Computed values

At the PBEsol level, ordered Hg₀.₅Zn₀.₅Se₀.₅Te₀.₅ in R3m shows a volume per atom of 29 A^3/atom.

According to rVV10, GeIn₂Sb₂Te₇ in P3m1 (remark: without LO-TO splitting) has a maximum zone-center phonon frequency (no LO-TO splitting) of 156 1/cm.

According to MACE-MPA-0 (machine-learned potential), FeMnNi₆ in P4/mmm has a Hill shear modulus of 101.4 GPa, a VRH-averaged elastic modulus E of 260.5 GPa, an elastic stiffness constant C11 of 366.1 GPa, an elastic stiffness constant C12 of 95.30 GPa, an elastic stiffness constant C13 of 152.8 GPa and an elastic stiffness constant C33 of 284.7 GPa.

According to PET-MAD-S 1.6 (machine-learned potential), PtSiTi in Pnma (under biaxial strain of +2% in the (010) plane, other dimensions fixed) has an elastic strain energy of 14.60 meV atom⁻¹ and a mean in-plane stress (negative in compression) of 7.514 GPa.

At the PBE level, AsCoCr in P4/nmm shows a magnetization M of 0.7 μ_B/atom.

According to PET-OMat-S (machine-learned potential), InPbPt₅ in P4/mmm has a Hill shear modulus of 47.11 GPa, a VRH-averaged elastic modulus E of 127.8 GPa, an elastic stiffness constant C11 of 190.5 GPa, an elastic stiffness constant C12 of 132.5 GPa, an elastic stiffness constant C13 of 122.3 GPa and an elastic stiffness constant C33 of 204.0 GPa.

At the PBE+U level, Li3Fe4NbO8 in C2/m shows a formation enthalpy of -2.1 eV atom⁻¹.

At the MACE-MPA-0 (machine-learned potential) level, MgZn4O5 in P3m1 (P3m1 order with 10% unlike pairs) shows an energy per atom referenced to the P3m1-ordered phase with 20% unlike pairs of 1.195 meV atom⁻¹.